CsK2PuI6 [R3] | r²SCAN+rVV10 | nearest neighbours (Pu–I) 3.11 Å | nearest neighbours (K–I) 3.41 Å | nearest neighbours (Cs–I) 3.70 Å